Relaxed structures from a DFT study of the gas-phase insertion SiF4 + SiHCl → SiHClFSiF3

They can include metastable forms and fragments. Learned potentials proposed many of the starting structures.

A free molecule (1 Cl, 4 F, 1 H and 2 Si atoms, singlet), relaxed in ωB97X-D3(BJ):
8
pbc="F F F"
F 0.89 2.08 -0.087
Si 0.56 0.675 -0.768
H 1.803 0.131 -1.347
Cl -0.805 0.954 -2.249
Si -0.431 -0.701 0.826
F -1.786 -0.085 1.36
F -0.751 -2.118 0.194
F 0.52 -0.935 2.071
